Computed values

SCAN predicts that Sc3InN4 [P2_1/m] (+0.75% uniaxial strain parallel to [100]) has a mean electron mass of 0.46 m_e. WC gives In2BN3 [P3m1] (remark: doubtful: the gap is so narrow that the bands may be inverted) a mean electron mass of 0.07 m_e. PBE+D3(BJ) gives Ga2PBr [R3m] a mean electron mass of 0.40 m_e. AM05 gives Sn3SiO8 [Pmmm] (+2% isotropic strain within the (010) plane) a mean electron mass of 0.17 m_e. PBEsol gives Ca2SO [P4/mmm] a mean electron mass of 0.39 m_e. PBE gives Sc4InAl3N8 [C2/m] (-0.5% uniaxial strain parallel to [100]) a mean electron mass of 0.49 m_e. r2SCAN gives SiWO5 [Pm] a mean electron mass of 2.42 m_e. PBEsol gives Sr2ZrHfO6 [P4/mbm] a mean electron mass of 0.67 m_e. r2SCAN predicts that pyrochlore La2Ti2O7 [Fd-3m] ((001)-plane biaxial strain: +3%, cell clamped out of plane) has a mean electron mass of 0.98 m_e. LDA predicts that Ge4SSeTe2 [Pm] (shear strain of +1.12% between the [100] and [010] directions) (remark: doubtful: the gap is so narrow that the bands may be inverted) has a mean electron mass of 0.31 m_e. GFN1-xTB (tight binding) predicts that α-Si3N4 (+1.6% uniaxial strain parallel to [11-20]) has a mean electron mass of 0.83 m_e. As measured, Si3N4 (amorphous) has an electron mass of 0.5 m_e (film, approximate value). PBE+D3(BJ) gives Sn4S7Se [P3m1] a mean electron mass of 0.38 m_e. PBE+D3(BJ) predicts that BiSeI [Pnma] has a mean electron mass of 0.26 m_e. mBJ predicts that AuBiCl4 [C2/m] has a mean electron mass of 0.99 m_e. LDA gives Ge8SSe3Te4 [Pm] (+2.4% uniaxial strain parallel to [010]) a mean electron mass of 0.35 m_e. PBEsol gives Ba4GeSeTe4 [R3m] a mean electron mass of 0.35 m_e. TPSS predicts that Ta2NbVO10 [Pm] has a mean electron mass of 1.72 m_e. PBE predicts that Mg4PbSiO8 [F-43m] ((111)-plane biaxial strain: +3%, cell clamped out of plane) has a mean electron mass of 0.24 m_e. PBEsol predicts that CsYCdSe3 [Cmcm] (shear strain of +1.2% between the [010] and [001] directions) has a mean electron mass of 0.24 m_e. PBEsol predicts that ZrSiC2 [P3m1] (remark: doubtful) has a mean electron mass of 0.63 m_e. PBE gives CaBaHf2O6 [Amm2] (using the CaPbHf2O6 cell parameters) a mean electron mass of 0.56 m_e. PBE predicts that TiSiO4 [Pmma] ((001)-plane biaxial strain: +2.25%, cell clamped out of plane) (remark: doubtful) has a mean electron mass of 1.42 m_e. PBE predicts that SrPbHfTiO6 [Pmmm] has a mean electron mass of 0.77 m_e. WC predicts that KYHf2S6 [Amm2] has a mean electron mass of 0.48 m_e. PBEsol predicts that zircon-type LuVO4 [I4_1/amd] has a mean electron mass of 1.12 m_e. PBE gives K2Na3I5 [I4/mmm] a mean electron mass of 0.30 m_e. r2SCAN gives GaScO3 [R32] (using the GaAlO3 cell parameters) a mean electron mass of 1.18 m_e. r2SCAN gives Cu2PbGeS4 [I-4] a mean electron mass of 0.49 m_e. PBE gives Rb4Pd3Ni3S8 [C2] (-1% isotropic strain within the (001) plane) (remark: doubtful) a mean electron mass of 1.07 m_e. PBE+D3(BJ) gives Pb9TiO11 [P4] (-2.25% isotropic strain within the (001) plane) a mean electron mass of 0.53 m_e. PBEsol predicts that SiGe3O8 [C2] has a mean electron mass of 0.50 m_e. r²SCAN+D3(BJ) gives SnGeO3 [C2/m] (+0.75% isotropic strain within the (001) plane) a mean electron mass of 0.35 m_e.